Si: silicon with 1 B and 2 O added, and 2 Si removed, in charge state −1, structure ff365e by r2SCAN → energy relative to the starting structure -1.76 eV